First-principles data

r2SCAN+rVV10 gives the reaction N-H* + Si3H8 → N-SiH2(SiH3)* + SiH4 on amorphous Si3N4 surface with 4.3 NH2 nm⁻² and 4.3 NH nm⁻² (1.16 nm² cell) (remark: its edge-sharing tetrahedra may be unusually reactive; one patch of a glass that a learned potential made; other bonds change too; the slab has a lower form) a length of the new Si-N bond in the product of 1.70 angstrom.